DFT results

When orthorhombic Ca4AsNTe (Cmcm) is calculated with r2SCAN+rVV10, the valence-band separation E_v1 − E_v2 is 0.00 eV.